We ran r2SCAN+rVV10 on the reaction O-WCl4* + AlHMe2 → O-WHCl3* + AlMe2Cl (ligand swap with a co-reactant; following O-H* + WCl5 → O-WCl4* + HCl; the grafted W is bonded to one O and one OH of the surface) on OH-terminated α-cristobalite SiO<sub>2</sub>(101), 4.9 single SiOH/nm² (1.63 nm² slab cell) (remark: not checked against measurements) and found that its E<sub>a</sub> from the adsorbed state is 0.19 eV, its TS energy vs. separated reactants is -1.49 eV, its E<sub>a</sub>,rev (from adsorbed products) is 0.32 eV and its max(E<sub>j</sub> − E<sub>i</sub>) over all states i and later states j of the reaction path, including the desorbed state is 1.15 eV.